First-principles data

Ga$_4$Al$_3$As$_7$ (Cm, monoclinic), Cm atomic arrangement with 43% mixed pairs | PBEsol (remark: doubtful: it includes the strain energy of another functional's geometry) | total energy with respect to the Cm configuration with 48% unlike-atom pairs: -0.292 meV per atom
ordered InTe$_{0.5}$Se$_{0.5}$ (Cm, monoclinic), Cm atomic arrangement with 56% mixed pairs | PBE+D3(BJ) | total energy with respect to the Cm configuration with 48% unlike-atom pairs: -2.035 meV per atom
In$_2$Ga$_5$As$_7$ (Cm, monoclinic), Cm atomic arrangement with 33% mixed pairs | PET-MAD-S 1.6 (machine-learned potential) | total energy with respect to the Cm configuration with 48% unlike-atom pairs: 1.373 meV per atom